Calculated properties

formula, space group, system, theory, remark, result
ZrV, Cmmm, -, PBEsol, -, density 6.814 g/cm³; mean distance to the nearest neighbour 2.730 Å; lattice constant a 3.360 Å; lattice constant b 4.793 Å; lattice constant c 4.303 Å; mean distance from the V site to its 14 nearest neighbours 3.016 Å
Zn3SSe2, P3m1, -0.5% uniaxial strain parallel to [1-100], PBEsol, without LO-TO splitting, highest zone-center phonon 309 cm⁻¹
LiAg7O4, C2/m, -, MACE-MPA-0 (machine-learned potential), -, volume 18.0 Å³ per atom
TaPt2S6, C2/m, -, rev-vdW-DF2, -, volume 19.3 Å³ per atom
PtAsF, -, "free-standing 2D crystal, uniaxially strained in-plane by +3%, normal to a shortest lattice vector", PBEsol, doubtful, ionization energy 6.03 eV
tetragonal SrHfO3, I4/mcm, -, PET-MAD-S 1.6 (machine-learned potential), -, volume 13.7 Å³ per atom
Pt3Ga7, Im-3m, -, r2SCAN, doubtful, density of states within about 0.4 eV of the Fermi level 0.262 states/eV per atom
Y2TlGaO6, R3, -, PBEsol, -, formation energy -2.44 eV per atom
AlB3N4, P-6m2, at 2 GPa, GW (G0W0@PBEsol), -, computed smallest direct gap 4.067 eV
ZrTa3Si2, Pmc21, "+3% biaxial strain in the (001) plane, other dimensions held", PBE, -, computed band gap 0.00 eV
Pb6S5Se, P-3m1, -, PBEsol, -, formation energy -0.55 eV per atom
Co3Tl4In3, Im-3m, -, PBE, -, magnetic moment 0.31 μB per atom